Simulation summary

When an O atom (of a hydroxyl; neighbours Ga at 1.88 Å (which has 4 O), In at 2.18 Å (6 O); H at 0.969 Å; 0.97 Å from the defect) at interstitial H (charge +1; as a hydroxyl; nearest metals Ga at 2.4 Å, In at 2.6 Å, Zn at 2.7 Å, Ga at 2.9 Å and Zn at 3.4 Å) in amorphous InGaZnO4 of low density (5.24 g/cm³) is calculated with r²SCAN ΔSCF (remark: a learned potential made the glass; without the cell's charged background, about 0.2 eV higher per unit of positive charge), the core-level O 1s binding-energy shift (relative to its element's mean in the defect-free film) is 2.11 eV.
When CH3C(CH2)CH3* → CH3C(CH2)CH2* + H* on the Al-terminated NiAl(100) surface is calculated with rev-vdW-DF2, the C-H distance in the transition state (breaking bond) is 1.57 Å, the magnitude of the transition state's imaginary frequency (rigid slab) is 1242 cm-1, the net Bader charge on the adsorbate in the transition state is -2.10 e and the zero-point correction to the forward barrier is -0.18 eV.